At the r²SCAN level, ZnMo2O7 in P21 shows a shear modulus of 15 GPa and a Young's modulus of 33 GPa. According to r²SCAN, Hf3 N4 Sr1 in R3̄m has a shear modulus of 150 GPa and a Young's modulus of 365 GPa. According to GGA-PBEsol, Cu1 Ti1 W1 in P4/nmm has a shear modulus of 92 GPa and a Young's modulus of 239 GPa. At the r²SCAN level, orthorhombic Y2TiO5 in Pnma shows a shear modulus of 72 GPa and a Young's modulus of 185 GPa. According to r²SCAN, Sc3 Se4 in Cmmm has a shear modulus of 46 GPa and a Young's modulus of 111 GPa. At the r²SCAN+rVV10 level, N3 Y4 in R3̄m shows a shear modulus of 65 GPa and a Young's modulus of 164 GPa. According to r²SCAN+U, Mn2 O9 P2 Ra1 in C2 has a shear modulus of 31 GPa and a Young's modulus of 81 GPa. According to r²SCAN, Au7 Pd2 in C2/m has a shear modulus of 30 GPa and a Young's modulus of 86 GPa.